{"compound": "amorphous In-Ga-Zn-O (In:Ga:Zn = 2:2:1)", "system": "O atom (bonded to 1 In and 2 Ga at 1.83 to 2.27 Å), defect-free, quenched sample 8", "method": "r2SCAN", "remark": "such values missed their lab check; a learned potential made the glass", "nuclear quadrupole coupling constant C_Q of ¹⁷O [MHz]": 4.78, "ηQ": 0.42}
{"compound": "an isolated pair of neutral Re and Au atoms", "system": "lowest electronic state found, relative to the separate atoms", "method": "scalar-relativistic PBE0", "remark": "not checked against measurements; lacks spin-orbit coupling, which matters here", "E_int at R = 1.1 Å [eV]": 197.4, "E_int at R = 1.2 Å [eV]": 123.8, "E_int at R = 1.3 Å [eV]": 78.46, "E_int at R = 1.4 Å [eV]": 50.16, "E_int at R = 1.5 Å [eV]": 32.24, "E_int at R = 1.6 Å [eV]": 20.50}
{"compound": "elementary step acac* + N₂H₄* -> Hacac* + NH₂NH* on the Ir(211) surface", "system": "Hacac: acetylacetone (enol), acac: acetylacetonate", "method": "harmonic transition-state theory on r2SCAN+rVV10//rev-vdW-DF2", "remark": "the same calculation in rev-vdW-DF2 missed its lab check on barriers", "base-10 logarithm of the per-site forward rate constant in s⁻¹ at 200 °C and unit coverages": 1.2, "base-10 logarithm of the per-site forward rate constant in s⁻¹ at 300 °C and unit coverages": 3.3, "base-10 logarithm of the per-site forward rate constant in s⁻¹ at 400 °C and unit coverages": 4.9, "log10 of the reverse rate constant in s⁻¹ at 300 °C, per site at unit coverages": 4.6}
{"compound": "zinc-blende carborundum", "system": "antimony incorporated on the carbon sublattice (Sb_C), charge +1", "method": "HSE06 (partly with r2SCAN force constants) + T-matrix", "remark": "not checked against measurements; the defect's scattering is probably a little low; a weak resonance can come from the cell's size", "phonon frequency at the scattering resonance [THz]": 4.1}
{"compound": "gas-phase dissociative ionization e⁻ + Rh(acac)(C2H4)2 → Rh(C2H4)2 + acac⁺ (rearranged) + 2 e⁻", "system": "acac: acetylacetonato", "method": "r2SCAN-D4//ωB97X-D3(BJ)", "remark": "not checked against measurements", "thermodynamic threshold (T = 0 K) [eV]": 12.32}
{"compound": "clean Cu(111) surface", "system": "reaction HfCp(NMe2)3 → C11H22HfN3* + H* (by C-H scission; HfCp(NMe2)3 = (cyclopentadienyl)tris(dimethylamido)hafnium) at a full inhibitor layer of 1,3-dimethylimidazol-2-ylidene (bound by IMe → C5H7N2* + ½ H2; 3.4 per nm²), 1.48 nm² cell", "method": "r2SCAN+rVV10", "remark": "not checked against measurements; the inhibitors move aside, over an unknown barrier", "transition-state energy referenced to the reactants at infinite separation [eV]": 0.99, "energy barrier with respect to the adsorbed state [eV]": 1.82, "transition-state energy difference between the inhibited and uninhibited surfaces (inhibited − uninhibited, each at its best site) [eV]": 1.64}
{"compound": "free-standing α-Ga₂O₃(011̄2) slab (corundum, R3̄c) with 14 cation layers", "system": "indexed on a 5.0 × 5.0 × 13.4 Å cell, bare", "method": "r2SCAN on r2SCAN+rVV10 geometries", "remark": "not checked against measurements", "surface energy (mean of both faces) [J/m²]": 1.5, "energy relative to the bulk β (C2/m) phase [meV per cation]": 210.4, "energy of the crystal that it was cut from relative to the bulk β (C2/m) phase [meV per cation]": 28.6, "absolute difference in E_vac between the top and bottom surfaces [eV]": 0.00}
{"compound": "the reaction Rh(acac)(CO)2* → Rh(acac)(CO)* + CO* on Rh(111) precovered with 10.2 Si per nm²", "system": "1.57 nm² cell, acac: acetylacetonate", "method": "RPBE//rev-vdW-DF2", "remark": "it binds differently on the clean surface", "transition-state energy relative to that on the clean surface, both referenced to the gas phase [eV]": -0.32}
{"compound": "wurtzite GaN with Mg on 25% of the cation sites and Ge on 25% of the cation sites", "system": "stress-free, one quasi-random Ga24Mg12Ge12N48 cell, single domain", "method": "HSE06", "remark": "the same calculation in r2SCAN+rVV10 missed its lab check", "piezoelectric charge constant d33 [pm/V]": 3.8, "piezoelectric charge constant d31 [pm/V]": -1.8, "piezoelectric charge constant d15 [pm/V]": -3.1, "thin-film piezoelectric coefficient d33,f along c, substrate-clamped [pm/V]": 2.81}
{"compound": "elementary step *MoO₂Cl₂ + *BH₂ → *MoO₂Cl + *BH₂Cl on the Mo(111) surface", "method": "RPBE//rev-vdW-DF2", "remark": "this method puts whole depositions too far uphill", "reaction energy E_rxn, non-interacting separate adsorbates [eV]": 0.31}
{"compound": "Si (elemental silicon)", "system": "oxygen–carbon complex (Oᵢ–Cᵢ), charge +1, spin 1/2, about Cs symmetry, nucleus: C with 3 Si at 1.79 to 1.82 Å, part of the defect and with the most spin", "method": "HSE06", "remark": "sensitive to the k-mesh; rough, as it's sensitive to the k-mesh", "isotropic ¹³C hyperfine coupling constant [MHz]": 49.9, "axial component b of the carbon-13 hyperfine tensor (A∥ = a + 2b) [MHz]": 47.6}
{"compound": "L12 Al3Sc(111) / about 10 Å of melt-quenched TiN / L12 Al3Sc(111) junction", "system": "the lowest in energy of 3 small samples, listed from the bottom up, close-packed rows parallel, the two leads twinned", "method": "RPBE", "remark": "the same calculation in r2SCAN missed its lab check; a learned potential made the glass; the film has reacted with the leads", "rigid W_sep at the weakest rigid cut [J/m²]": 2.13, "rigid work of separation (between the lower Al3Sc and the TiN) [J/m²]": 6.18, "rigid work of separation (between the TiN and the upper Al3Sc) [J/m²]": 2.67}
{"compound": "one Ta atom on free-standing monolayer h-BN with a four-atom hole (one B and its three neighbours)", "system": "where it lands", "method": "r2SCAN+rVV10", "remark": "this method missed its lab check", "out-of-plane distance from the centre plane of the sheet [angstrom]": 0.23}
{"compound": "ScNi2In", "space_group": "Fm-3m", "method": "RPBE + Boltzmann transport", "remark": "the same calculation in r2SCAN missed its lab check", "electron mean free path λ at 295 K, from the ρλ product and the phonon-limited resistivity [nm]": 6.25, "current-weighted electron MFP at 295 K [nm]": 6.78}
{"compound": "HfSi2", "space_group": "Cmcm", "system": "0.2 at.% excess Hf", "method": "RPBE + transition-state theory with r2SCAN vibrations", "remark": "the same calculation in r2SCAN missed its lab check on diffusion in compounds; a lower path may exist", "Arrhenius activation energy of the a-axis mass-transport diffusion coefficient of complete formula units (not a tracer coefficient) at 300 °C [eV]": 2.61, "base-10 logarithm of the formula-unit diffusion coefficient for net, non-tracer transport parallel to a, in cm²/s, at 100 °C": -41.4, "base-10 logarithm of the formula-unit diffusion coefficient for net, non-tracer transport parallel to a, in cm²/s, at 300 °C": -29.1, "base-10 logarithm of the formula-unit diffusion coefficient for net, non-tracer transport parallel to a, in cm²/s, at 400 °C": -25.7}
{"compound": "RuAl (ruthenium monoaluminide)", "space_group": "#221", "system": "in shear on (110) along [1-11], other stresses relaxed", "method": "RPBE", "remark": "past the first instability in r2SCAN", "τ_true at shear strain γ = 21% [GPa]": 15.4, "τ_true at shear strain γ = 24.5% [GPa]": 16.1, "τ_true at shear strain γ = 26.2% [GPa]": 15.9, "τ_true at shear strain γ = 28% [GPa]": 14.9}
{"compound": "a-Ga-Zn-O (cation ratio Ga:Zn = 1:5)", "system": "O atom (bonded to 2 Ga and 1 Zn at 1.80 to 1.97 Å), defect-free, quenched sample 1", "method": "HSE06 on r2SCAN geometries", "remark": "such values missed their lab check; a learned potential made the glass", "nuclear quadrupole coupling constant C_Q of ¹⁷O [MHz]": 5.72}
{"compound": "Si dangling bond (backed by three O) near the interface of SiO2 on Si(001) under 1.5% biaxial tension", "system": "3.6 Å into the amorphous SiO2 from interface 2, total charge 0, reaction: Si• + H2 → Si-H + H", "method": "r2SCAN", "remark": "one path at one site in one model; the same calculation in HSE06 missed its lab check", "activation barrier in the forward direction [eV]": 0.47, "Ea,rev [eV]": 0.07, "reaction energy, ΔE [eV]": 0.40}
{"compound": "Al(N(CH3)2)I adsorbed on Al-terminated Al3Ti(110)", "method": "rev-vdW-DF2", "remark": "this method missed its lab check", "formation energy w.r.t. Al(s) + CH₄(g) + NH₃(g) + HI(g) + H₂(g) [eV]": -1.42}
{"compound": "amorphous InGaZnO₄ quenched at 270 K/ps", "system": "O atom (bonded to 1 In, 2 Ga and 1 Zn at 1.91 to 2.25 Å), defect-free, quenched sample 5", "method": "r2SCAN", "remark": "such values missed their lab check; a learned potential made the glass; the sign means little, as η is near 1", "nuclear quadrupole coupling constant C_Q of ¹⁷O [MHz]": -2.23, "ηQ": 0.94}
{"compound": "MgO (magnesium monoxide)", "system": "oxygen self-interstitial (Oᵢ), in its lowest form at each charge", "method": "HSE06", "remark": "not checked against measurements", "variation in defect formation energy with Fermi level at the top of the valence band, charge state -2, isotropic volume change of -1.5% [meV]": 454, "variation in defect formation energy with Fermi level at the top of the valence band, charge state -2, isotropic volume change of +1.5% [meV]": -444, "change in defect formation energy at -2% biaxial strain in the (001) plane, most favorable orientation, charge state -2, Fermi level at the VBM [meV]": 355, "change in defect formation energy at +2% biaxial strain in the (001) plane, most favorable orientation, charge state -2, Fermi level at the VBM [meV]": -1131, "strain-induced shift in formation energy for the lowest-energy defect orientation, uniaxial stress along [110], -1% strain, q = -2, EF = E_VBM [meV]": 97, "strain-induced shift in formation energy for the lowest-energy defect orientation, uniaxial stress along [110], +1% strain, q = -2, EF = E_VBM [meV]": -309}
{"compound": "an O vacancy near the interface of amorphous HfO2 on amorphous InGaZnO4", "system": "0.1 Å into the amorphous InGaZnO4 from interface 2, at a site bonded to 2 Hf + 1 In + 1 Zn, Fermi level at the VBM of amorphous InGaZnO4, against O2 molecules", "method": "HSE06", "remark": "one site in one model; a nearby site is lower; a lower state of another sort isn't counted; a lower structure may be missing; not checked against measurements", "ΔEf, charge state +2 [eV]": -2.31}
{"compound": "gas-phase DEA pathway of Ni(CO)₂(N₂) with Ni(CO)(N₂)⁻ as the ionic fragment and CO as the neutral fragment", "method": "r2SCAN-D4//ωB97X-D3(BJ)", "remark": "not checked against measurements; the double hybrid and the other functionals disagree", "thermodynamic threshold (T = 0 K) [eV]": 0.93}
{"compound": "Na + Ba system (two neutral atoms in free space)", "system": "lowest electronic state found, classical scattering by the repulsive part of the potential, Na striking Ba at rest, by laboratory energy", "method": "scalar-relativistic r2SCAN", "remark": "not checked against measurements", "−(1/N)(dE/dx)_n at E = 117 eV [eV Å²]": 114, "−(1/N)(dE/dx)_n at E = 350 eV [eV Å²]": 194, "−(1/N)(dE/dx)_n at E = 1167 eV [eV Å²]": 324, "−(1/N)(dE/dx)_n at E = 3502 eV [eV Å²]": 455}